1. In4Se3S [P3m1, #156], neutral interstitial hydrogen atom, 32 atoms per supercell: HSEsol calculated widest gap near the Fermi level 0.867 eV, calculated gap between filled and empty levels 0.000 eV
2. NbRh4Al5 [P4/mmm, #123], (110) face, film thickness 6.3 Å: r2SCAN+D3(BJ) calculated band gap 0.00 eV
3. Sr2PdCu4Sb3 [P-4m2, #115], neutral antisite palladium on the copper sublattice (site 2 of 3), 30-atom cell, μi = μi(pure element): DFT-PBEsol formation energy -0.71 eV
4. Pb4SSe2Te [R3m, #160], neutral lead vacancy (next to 6 Se), 32-atom cell, μi = μi(pure element): SevenNet-0 (machine-learned potential) formation energy 1.30 eV